First-principles data

ωB97X-D3(BJ) gives the gas-phase silylation reaction SnCl$_2$ + SiH$_2$Cl$_2$ → Sn(SiHCl$_2$)Cl + HCl a Sn-Cl distance (reacting bond in the first reactant) of 2.35 Å, a Sn-Cl Mayer bond order (reacting bond in the first reactant) of 1.01, a Hirshfeld charge on the Sn in the first reactant of 0.49 e, a H-Si distance (reacting bond in the second reactant) of 1.47 Å and a H-Si Mayer bond order (reacting bond in the second reactant) of 0.94. ωB97X-D3(BJ) gives the transition state for the gas-phase protolysis reaction Sn(CH$_3$O)Cl$_3$ + CH$_3$OH → Sn(CH$_3$O)$_2$Cl$_2$ + HCl (on the singlet potential energy surface) a Sn-Cl distance (breaking bond) of 2.97 Å, a Sn-Cl Mayer bond order (breaking bond) of 0.32, a H-O distance (breaking bond) of 1.34 Å, a H-O Mayer bond order (breaking bond) of 0.27, a Sn-O distance (forming bond) of 2.00 Å and a Sn-O Mayer bond order (forming bond) of 0.70.